{"formula": "AuNaS₂", "sg": "C2/m", "xc": "DFT (r2SCAN)", "ε_∞": 6.94, "lowest optical phonon frequency at Γ [cm-1]": 100, "highest Γ-point phonon frequency including LO–TO splitting [cm-1]": 358}
{"formula": "NaGeH₂O", "sg": "R-3m", "xc": "hybrid DFT (HSE06)", "computed min. direct gap [eV]": 2.04}